Computed values

r²SCAN predicts that Li4MnU3Se8 in R-3m has a 3d-projected local density of states at the Fermi level per eV per manganese atom of 0.047, a 6d-projected local density of states at the Fermi level per eV per uranium atom of 0.15, a 5f-projected local density of states at the Fermi level per eV per uranium atom of 0.68 and a 4p-projected local density of states at the Fermi level per eV per selenium atom of 0.052. r²SCAN predicts that EuOsIrSi2 in I-4m2 has a 5d-projected local density of states at the Fermi level per eV per europium atom of 0.36, a 4f-projected local density of states at the Fermi level per eV per europium atom of 1.34, a 5d-projected local density of states at the Fermi level per eV per osmium atom of 0.53, a 5d-projected local density of states at the Fermi level per eV per iridium atom of 0.27 and a 3p-projected local density of states at the Fermi level per eV per silicon atom of 0.17. r²SCAN predicts that Y2AgGa8 in P4/mmm has a 4d-projected local density of states at the Fermi level per eV per yttrium atom of 0.41, a 4d-projected local density of states at the Fermi level per eV per silver atom of 0.087, a 4s-projected local density of states at the Fermi level per eV per gallium atom of 0.091 and a 4p-projected local density of states at the Fermi level per eV per gallium atom of 0.24. r²SCAN gives Ca3ZnGa2 in P4/mmm a 3d-projected local density of states at the Fermi level per eV per calcium atom of 0.40, a 3d-projected local density of states at the Fermi level per eV per zinc atom of 0.005, a 4s-projected local density of states at the Fermi level per eV per gallium atom of 0.035 and a 4p-projected local density of states at the Fermi level per eV per gallium atom of 0.59. r²SCAN predicts that ZrCuAl in P-62m has a 4d-projected local density of states at the Fermi level per eV per zirconium atom of 0.68, a 3d-projected local density of states at the Fermi level per eV per copper atom of 0.11 and a 3p-projected local density of states at the Fermi level per eV per aluminum atom of 0.19. r²SCAN gives Ca2AuSi in P21/m a 3d-projected local density of states at the Fermi level per eV per calcium atom of 0.34, a 5d-projected local density of states at the Fermi level per eV per gold atom of 0.060 and a 3p-projected local density of states at the Fermi level per eV per silicon atom of 0.63. r²SCAN predicts that CaGa in Cmcm has a 3d-projected local density of states at the Fermi level per eV per calcium atom of 0.33, a 4s-projected local density of states at the Fermi level per eV per gallium atom of 0.020 and a 4p-projected local density of states at the Fermi level per eV per gallium atom of 0.50. r²SCAN gives LaCoAl4 in Pmma a 5d-projected local density of states at the Fermi level per eV per lanthanum atom of 0.42, a 4f-projected local density of states at the Fermi level per eV per lanthanum atom of 0.039, a 3d-projected local density of states at the Fermi level per eV per cobalt atom of 0.30 and a 3p-projected local density of states at the Fermi level per eV per aluminum atom of 0.080. r²SCAN predicts that Ce2UNpN6 in P21/c has a 5d-projected local density of states at the Fermi level per eV per cerium atom of 0.038, a 4f-projected local density of states at the Fermi level per eV per cerium atom of 0.77, a 6d-projected local density of states at the Fermi level per eV per uranium atom of 0.019, a 5f-projected local density of states at the Fermi level per eV per uranium atom of 0.67, a 6d-projected local density of states at the Fermi level per eV per neptunium atom of 0.012 and a 5f-projected local density of states at the Fermi level per eV per neptunium atom of 0.25. r²SCAN predicts that ScTaFeRu in F-43m has a 3d-projected local density of states at the Fermi level per eV per scandium atom of 0.10, a 5d-projected local density of states at the Fermi level per eV per tantalum atom of 0.26, a 3d-projected local density of states at the Fermi level per eV per iron atom of 0.35 and a 4d-projected local density of states at the Fermi level per eV per ruthenium atom of 0.15. r²SCAN gives Rh2CrGe in Fm-3m a 4d-projected local density of states at the Fermi level per eV per rhodium atom of 0.44, a 3d-projected local density of states at the Fermi level per eV per chromium atom of 0.74, a 4s-projected local density of states at the Fermi level per eV per germanium atom of 0.013 and a 4p-projected local density of states at the Fermi level per eV per germanium atom of 0.20. r²SCAN predicts that Mg6PdPt in R-3m has a 4d-projected local density of states at the Fermi level per eV per palladium atom of 0.11 and a 5d-projected local density of states at the Fermi level per eV per platinum atom of 0.19.